{"formula": "wurtzite GaN", "sg": "P63mc", "case": "B-H pair (B_Ga–H_i), charge +1, Cs symmetry, local vibrational mode: the highest of 13, mainly a stretch of N-H", "xc": "HSE06 at r2SCAN's lattice", "harmonic vibrational wavenumber [cm-1]": 3587}